First-principles data

WC predicts that MgAl₃ (Cmmm, #65) has a Debye temperature (elastic) of 479.4 K.
PET-OMat-S (machine-learned potential) predicts that GeSi₄C₅ (Cm, #8) has a Debye temperature (elastic) of 842.7 K.
GGA-PBE predicts that Nb₂MnCoSb₂ (R3m, #160) has a Debye temperature (elastic) of 384.7 K.
GGA-PBEsol predicts that Cd3Mg3SSe5 (P3m1) has a Debye temperature (elastic) of 207.9 K.
DFT-LDA gives SrGa₂ (P6/mmm, #191) a Debye temperature (elastic) of 301.1 K.
MACE-MPA-0 (machine-learned potential) predicts that Mn₃SnC (R-3m, #166) (remark: doubtful) has a Debye temperature (elastic) of 406.5 K.
r²SCAN predicts that rock-salt SnSe (Fm-3m) (remark: doubtful) has a Debye temperature (elastic) of 254.4 K. When SnSe (Pnma) is measured, the Debye temperature is 142 K (300 K, from elastic constants, from measured mean sound velocity, ultrasonic pulse-echo).
rev-vdW-DF2 gives InYAl₂N₄ (P-42m, #111) a Debye temperature (elastic) of 472.6 K.
r²SCAN gives Y2GaN3 (I4/mmm) a Debye temperature (elastic) of 593.5 K.
GGA-PBE predicts that HgTe (F-43m, #216) has a Debye temperature (elastic) of 131.4 K. Experiment gives it a Debye temperature of 143 K (zincblende, T → 0 limit, from elastic constants, ultrasonic pulse superposition).
PET-OMat-S (machine-learned potential) predicts that Sn₅GeSi₄ (Imm2, #44) has a Debye temperature (elastic) of 293.4 K.
r²SCAN gives TiBr₂ (Fm-3m, #225) a Debye temperature (elastic) of 226.9 K.
DFT-LDA gives tetragonal ZrH₂ a Debye temperature (elastic) of 394.9 K.
PBEsol+D3(BJ) predicts that Ga₃PAs₂ (P3m1, #156) has a Debye temperature (elastic) of 360.2 K.
GGA-PBEsol gives CSi2 (I-4m2) a Debye temperature (elastic) of 702.7 K.
PET-OMat-S (machine-learned potential) gives beta-Co a Debye temperature (elastic) of 491.0 K. Experiment gives Co (Fm-3m) a Debye temperature of 410 K (cubic).